Simulation summary

1. PbVAsO6 [P312]: BLYP theoretical bandgap energy 0.43 eV
2. Ti2CoGa3 [P4/mmm]: r²SCAN+rVV10 theoretical bandgap energy 0.00 eV
3. Li2GaBS4 [I-4], at the lattice parameters of Li2ScBS4: HSE12s+SOC theoretical bandgap energy 4.47 eV
4. LuAsO4 (lutetium orthoarsenate) [I41/a]: hybrid DFT (HSE06) theoretical bandgap energy 5.86 eV